## AlH(CH3)2 + H2O2 → AlH(CH3)(OOH) + CH4 (gas-phase protonolysis)
ωB97X-D3(BJ) results
Al-O distance (new bond in the first product): 1.79 Å
Al-O Mayer bond order (new bond in the first product): 1.29
Hirshfeld charge on the Al in the first product: 0.52 e
H-C distance (new bond in the second product): 1.10 Å
H-C Mayer bond order (new bond in the second product): 1.00

## gas-phase protolysis Al(CH3CH(CH3)O)(CH3)2 + CH3C(O)OH → Al(CH3CH(CH3)O)(CH3C(O)O)(CH3) + CH4
ωB97X-D3(BJ) results
Al-O distance (new bond in the first product): 1.92 Å
Al-O Mayer bond order (new bond in the first product): 1.24
Hirshfeld charge on the Al in the first product: 0.57 e
H-C distance (new bond in the second product): 1.10 Å
H-C Mayer bond order (new bond in the second product): 1.00

## transition state of the gas-phase ligand exchange Al(CH3CH(CH3)O)(CH3)2 + SiCl(CH3)3 → Al(CH3)2Cl + Si(CH3)3(OCH(CH3)2), on the singlet potential energy surface
ωB97X-D3(BJ) results
Al-O distance (breaking bond): 1.80 Å
Al-O Mayer bond order (breaking bond): 0.71
Si-Cl distance (breaking bond): 2.28 Å
Si-Cl Mayer bond order (breaking bond): 0.70
Al-Cl distance (forming bond): 2.30 Å
Al-Cl Mayer bond order (forming bond): 0.56